First-principles data

wurtzite AlN (P63mc), P on Al's site, net spin 1 μB at charge +1 and 0 μB at charge 0, in a metastable form at charge +1 | r2SCAN + one-dimensional multiphonon theory with HSE06 coupling (remark: one charge is never the lowest (negative U); depends on where the coupling is taken; such values missed their lab check badly, and real capture can be far faster) | hole trapping cross-section at 300 K, direct multiphonon mechanism, trap charge 0 before capture: 7e-18 cm²
wurtzite GaN (P63mc), As on N's site next to B on Ga's site, charge +1, spin 1/2, about Cs symmetry | DD-PBE0 on HSE06 geometries | summed spin population Σρ(As): 0.36 electrons | summed spin population Σρ(B): 0.07 electrons | summed spin population Σρ(Ga): 0.07 electrons | summed spin population Σρ(N): 0.50 electrons
monoclinic zirconia (#14), chromium on the zirconium site (Cr$_{Zr}$), charge +1, spin 1/2, about C1 symmetry, nucleus: Zr with 7 O at 2.06 to 2.31 Å, 3.33 Å from the atom with the most spin | DD-PBE0 on HSE06 geometries | ∫(ρ↑ − ρ↓) dV over the atom's Voronoi cell: 0.003 electrons
bare GaAs(110), surface As atom (bonded to 2 Ga and As; 1.0 Å above the adsorbate-free surface's top heavy atom) beside reacted N2O (split into N2 (with no bond to the surface) and O (on Ga)), coverage 0.74 per nm² | PBEsol ΔSCF on r2SCAN+rVV10 geometries (remark: its lab check passed, but had no case like this; other products may be lower) | arsenic 3d5/2 core-electron binding energy shift (ΔCEBE) from the same level in the substrate: -0.06 eV
zinc-blende silicon carbide, complex formed by boron on the carbon site and boron on the carbon site (B$_{C}$–B$_{C}$), 3C polytype, charge -1, spin 1/2, about C2v symmetry, nucleus: B with 4 Si at 1.92 to 1.97 Å, part of the defect and with the most spin, mean of 2 alike | DFT-HSE06 (remark: in a test radical the isotropic part was over 25% off the all-electron value) | principal ¹¹B hyperfine coupling constant of smallest magnitude: 5.03 MHz | intermediate-magnitude principal value of A(¹¹B): 5.82 MHz | boron-11 HFC principal value (largest in magnitude): 57.1 MHz | core contribution to A$_{iso}$(¹¹B): -22.3 MHz
substitutional fluorine impurity (F_O) in amorphous In-Ga-Zn-O of composition In:Ga:Zn = 2:3:1, mean over sites | DFT-HSE06 (remark: a learned potential made the glass; not checked against measurements; some of the neutral vacancies are shallow in r2SCAN, and may ionise in a larger cell) | Fermi level, counted upwards from the conduction band minimum, at which the ion takes two electrons and parts into a neutral O vacancy and a distant ion (charge +1): 0.43 eV
cubic Ru-Ti compound RuTi (#221), vacancy-mediated gallium diffusion, on Ti's site, paired with a vacancy of Ti | RPBE on r2SCAN geometries (remark: the same calculation in r2SCAN missed its lab check; an upper bound) | Q at fixed vacancy concentration: 2.63 eV
unsupported ultrathin film of rutile-phase SnO$_{2}$ (P42/mnm) consisting of 6 cation planes parallel to (110), 2×1 cell, bare, doped with 2 Al for Sn and 1 O vacancy per 43 Å² cell, dopants in the outermost cation layer | r2SCAN+rVV10 (remark: not checked against measurements) | effective coordination number averaged over Al sites: 3.8 | average Al–ligand distance in the first coordination shell: 1.835 Å | mean Al Bader charge: 2.48 e | min. Al–Al pair distance: 2.72 Å | distance from the O vacancy to the nearest Al atom: 2.40 Å | bond-vector change averaged over bonds far from the dopants: 0.01 Å